Computed values

- bixbyite In$_2$O$_3$ (Ia$\bar{3}$, cubic), complex of a N atom occupying an O lattice site and a N atom occupying an O lattice site, charge +3, spin 1/2, about C1 symmetry, nucleus: In with 4 O at 2.06 to 2.12 Å and 2 N at 2.34 to 2.40 Å, 2.4 Å from the atom with the most spin: DD-PBE0 on HSE06 geometries (remark: the isotropic part lacks core polarization) indium-115 isotropic HFC constant -33.1 MHz, anisotropic ¹¹⁵In hyperfine interaction constant b (A∥ = a + 2b) 5.78 MHz